Ca2Pt3InAl4 (space group P-4m2), neutral In interstitial, 30-atom cell, from the pure elements / r²SCAN+SOC (remark: doubtful: it includes the strain energy of another functional's geometry) / E_f: 1.44 eV
MnFe3Co3 (space group Fmm2) / r2SCAN (remark: doubtful) / bulk modulus B_0: 161 GPa
tetragonal Ca₂CuFeO₃Se (space group P4/nmm, tetragonal), (1 0 0) face, 3.8 Å film / HSE06 / work function Φ: 3.67 eV
cubic BP, Pt_B center, 1 in 27 / r2SCAN (remark: doubtful) / ΔE_sub: 3.15 eV
rhombohedral ordered Rb₀.₈K₀.₂H (space group R3̄m, rhombohedral), V_H⁰ center (site 2 of 3), 40-atom cell / PBEsol / calculated largest gap near E_F: 2.046 eV / calculated ε(lowest unoccupied) − ε(highest occupied): 0.389 eV
Sr2ZnWO6 (space group I4/m), (100) surface, 8.3 Å film / HSE06 / average nearest-neighbour interatomic distance: 1.969 Å / slab thickness d between the centres of the outermost atoms: 8.022 Å / smallest interatomic separation: 1.768 Å
Zr3Co2Ga4 (space group C2/m), (010) surface, 8.1 Å film / HSE06 / work function Φ: 4.15 eV
hexagonal MnSe (space group P6₃/mmc, hexagonal), (112̄0) face, 3.8 Å film / PBEsol (remark: not the ground state) / work function Φ: 4.71 eV
BaHfAs2 (space group R-3m), (11-20) surface, 4.0 Å film / PBEsol / ionization potential: 3.92 eV
tetragonal Rb₂N₃I (space group P4/mbm, tetragonal), (1 0 0) face, 15.5 Å film / HSE06 / calculated minimum direct band gap: 4.914 eV
rhombohedral MgSnP (space group R3̄m, rhombohedral) / HSE06 (remark: doubtful) / calculated band gap: 0.22 eV
cubic V₂CrMn (space group Fm3̄m, cubic), Nᵢ⁰ center, 32-atom cell, from the pure elements / r2SCAN / E_f: -1.05 eV